DFT results

We ran r²SCAN+rVV10 on a single Mo adatom on W(110) with Ru in a quarter of its top layer (remark: the added element's arrangement is assumed) and found that its shortest distance to an W atom at the transition state of the lowest-barrier hop is 2.33 angstrom, its height above the topmost atom of the clean surface at the saddle point of the lowest-barrier hop is 1.85 angstrom, its net Bader charge at the saddle point of the lowest-energy hopping path is 0.01 e and its adatom spin moment magnitude (Hirshfeld) at the lowest-barrier hopping saddle point is 0.00 μB.
When a single Ru atom adsorbed on a pseudomorphic W bilayer on Ta(110) is calculated with r²SCAN+rVV10 (remark: the added element's arrangement is assumed), the shortest distance to an W atom at the transition state of the lowest-barrier hop is 2.35 angstrom, the height above the topmost atom of the clean surface at the saddle point of the lowest-barrier hop is 1.80 angstrom, the net Bader charge at the saddle point of the lowest-energy hopping path is -0.56 e and the adatom spin moment magnitude (Hirshfeld) at the lowest-barrier hopping saddle point is 0.53 μB.
When an isolated Rh adatom on Rh(111) with in-surface W at a concentration of 1/4 ML is calculated with GGA-PBEsol (remark: the added element's arrangement is assumed), the minimum adatom–W distance in the ground-state adsorption geometry is 2.29 angstrom, the adsorption height at the most stable site, measured from the clean surface's topmost atom is 1.81 angstrom, the atoms-in-molecules (AIM) charge at the lowest-energy site is -0.20 e and the abs(ms) of the adatom from Hirshfeld partitioning, lowest-energy adsorption site is 0.00 μB.
We ran rev-vdW-DF2 on a single Co adatom on bare tetragonal W2N(001), of the β-Mo2N type (remark: the adatom is metastable, as it's lower once it enters or rearranges the surface; the surface is metastable, as it has a lower form) and found that its minimum adatom–W distance in the ground-state adsorption geometry is 2.47 angstrom, its adsorption height at the most stable site, measured from the clean surface's topmost atom is 0.99 angstrom, its atoms-in-molecules (AIM) charge at the lowest-energy site is -0.38 e and its abs(ms) of the adatom from Hirshfeld partitioning, lowest-energy adsorption site is 1.29 μB.